DFT results

PBE with harmonic solubility and trapping run on hydrogen in tungsten with a vacancy concentration of 5 ppm at 475 °C finished: log10 of the apparent Sieverts constant in mol m⁻³ Pa^(−1/2) = -3.17